First-principles data

When Au (Fm-3m, No. 225) (tensile axis ∥ [111], all other σij = 0) is calculated with r2SCAN (remark: past the first instability in r2SCAN), the transverse strain along [1-10] at 7.5% tensile strain is -2.4 %, the transverse strain along [1-10] at 10% tensile strain is -3.0 %, the transverse strain along [1-10] at 12.5% tensile strain is -3.5 %, the transverse strain along [1-10] at 15% tensile strain is -4.0 %, the transverse strain along [1-10] at 16.7% tensile strain is -4.2 % and the transverse strain along [1-10] at 17.5% tensile strain is -4.3 %.